Computed values

## Ge3TeSe2 (P3m1)
HSE06 hybrid DFT results
calculated band-gap energy: 0.70 eV